1. O vacancy near the interface of amorphous HfO2 on single-layer WSe2, at a depth of 3.5 Å in amorphous HfO2 from interface 2, 4-fold coordinated by Hf: HSE06+D3(BJ) (remark: one site in one model; shallow levels aren't counted; a lower structure may be missing) stable charge state across the band gap of monolayer WSe2 2 e